Simulation summary

| formula | symmetry | system | theory | remark | result |
|---|---|---|---|---|---|
| Sc₃P | #62 | neutral P vacancy, Sc-rich environment, 32 atoms per supercell | r²SCAN+rVV10 | - | defect formation energy 0.85 eV |
| MgCu3O4 | Pm-3m | - | PBEsol+D3 | - | calculated band-gap energy 0.00 eV |
| SrBiO₃ | #148 | (11-20) facet, 6.1 Å thick layer | r2SCAN | - | ionization energy 5.49 eV |
| MgCuAs | #186 | (11-20) facet, 4.1 Å thick layer | r2SCAN | - | γ_surf 0.95 J m-2 |
| CrSbSe3 | Pnma | - | r2SCAN | - | largest on-site spin moment 3.057 μ_B |
| Ta₅Rh₄Pd | #123 | (101) facet, 8.4 Å thick layer | PBEsol | - | γ_surf 2.90 J m-2 |
| Ru₁₆SiGe | #12 | - | MACE-MPA-0 (machine-learned potential) | - | cell volume per atom 14.0 Å3/atom |
| Co₃GaGe₂ | #191 | neutral Ge vacancy, 36-atom simulation cell | r2SCAN | doubtful | total spin magnetic moment of the cell 8.798 μ_B |
| La₈Ge₃Se₅ | #166 | Se-site S (site 1 of 3), on 1 of 10 sublattice sites | PBEsol | - | energy of substitution -0.31 eV |
| Zr₃GeSi | #12 | - | HSE06 | - | D(E) averaged from about 0.4 eV below to about 0.4 eV above EF 0.592 states/eV per atom |
| V2Co2Zn | P4/mbm | neutral V-on-Zn antisite, 30-atom cell, from the pure elements | r2SCAN | - | defect formation energy 0.40 eV |
| TaMoSi | #62 | (100) facet, 10.2 Å thick layer | PBEsol | - | γ_surf 3.33 J m-2 |